Simulation summary

magnesium telluride (MgTe), (010)-oriented film, thickness ≈ 14 Å, Se substituted for the outermost Te by rMGGAC -> ionization potential 6.14 eV
hexagonal AuCaSb (P6$_3$mc, hexagonal), (11$\bar{2}$0) face, 9.3 Å thick film by DFT-PBEsol -> ionization potential 3.65 eV
monoclinic C$_3$N$_2$H$_4$I (C2/m, monoclinic), ultrathin sheet, layer count 1 by rVV10 -> ionization potential 5.54 eV
orthorhombic Al$_2$InSb$_3$ (Imm2, orthorhombic), (010) face, 13.3 Å thick film by DFT (r2SCAN) -> ionization potential 4.94 eV
orthorhombic BiAsSe (Pnma, orthorhombic), (110) face, 5.2 Å thick film by r2SCAN+D3(BJ)-ATM+SOC -> ionization potential 4.48 eV
rhombohedral AlB$_3$N$_4$ (R3m, rhombohedral), (11$\bar{2}$0) face, 6.7 Å thick film by BEEF-vdW -> ionization potential 5.62 eV
orthorhombic InMgBr$_3$ (Pnma, orthorhombic), (001) face, 22.7 Å thick film by DFT-PBEsol -> ionization potential 5.52 eV
trigonal Au$_2$NiSb$_6$ (P$\bar{3}$1m, trigonal), (11$\bar{2}$0) face, 6.8 Å thick film by DFT (r2SCAN) -> ionization potential 4.98 eV
rhombohedral SnPb$_3$S$_4$ (R$\bar{3}$m, rhombohedral), (10$\bar{1}$0) face, 3.6 Å thick film by DFT (r2SCAN) -> ionization potential 4.64 eV
tetragonal lithium hexafluorostannate (Li$_2$SnF$_6$) (P4$_2$/mnm, tetragonal), (001) face, 9.2 Å thick film by MS-PBEl -> ionization potential 8.82 eV
MgBeSn2As4 (I-4), (100) surface, 8.7 Å film by HISS -> ionization potential 4.97 eV
hexagonal Zn$_2$BeSTe$_2$ (P6$_3$mc, hexagonal), (10$\bar{1}$0) face, 6.9 Å thick film by r2SCAN+rVV10+SOC -> ionization potential 5.27 eV
LiFePb2O6 (C2/c), (010) surface, 7.9 Å film by hybrid DFT (HSE06) (remark: not the ground state) -> ionization potential 5.68 eV
CoGeTe (Pbca), (001) surface, 11.0 Å film by DFT (r2SCAN) -> ionization potential 5.10 eV
BeZnSn2As4 (I-4), (100) surface, 8.6 Å film by hybrid DFT (HSE06) -> ionization potential 5.06 eV
Zn$_2$MgP$_2$, (11$\bar{2}$0)-oriented film, ~8 Å thick, indexed on the ordered crystal's axes, outermost Zn replaced by Cd by OFR2 -> ionization potential 4.32 eV